{"formula": "platinum digermanide", "sg": "Pnnm", "xc": "r2SCAN", "degree of cancellation of the positive thermal expansivity contribution by negative-γ phonon modes at T = 300 K (r2SCAN meta-GGA) [%]": 0.00, "minimum principal CTE α_min at 300 K (r2SCAN) [×10⁻⁶ K⁻¹]": -3.2, "largest principal thermal expansion coefficient at 300 K calculated with r2SCAN [×10⁻⁶ K⁻¹]": 48.6}
{"formula": "Cs4PbCl6", "sg": "R-3c", "xc": "r2SCAN+rVV10", "degree of cancellation of the positive thermal expansivity contribution by negative-γ phonon modes at T = 300 K (r2SCAN meta-GGA) [%]": 1}
{"formula": "Pb2AuI7", "sg": "P-1", "xc": "r2SCAN+rVV10", "degree of cancellation of the positive thermal expansivity contribution by negative-γ phonon modes at T = 300 K (r2SCAN meta-GGA) [%]": 0.00}
{"formula": "Ge1 Sn3 Te4", "sg": "R3m", "xc": "r2SCAN+rVV10", "degree of cancellation of the positive thermal expansivity contribution by negative-γ phonon modes at T = 300 K (r2SCAN meta-GGA) [%]": 3}